Formula	Space group	System	Theory	Median heat-carrier MFP [nm]	Median velocity of the phonons responsible for heat conduction [km s⁻¹]	Median lifetime of the phonons responsible for heat conduction [ps]
NaNd2RuO6	P21/c, No. 14	at 600 K	DFT-r2SCAN	18	2.8	5.0
LaMg3Sb3	R-3, No. 148	at 600 K	r²SCAN+rVV10	37	2.2	17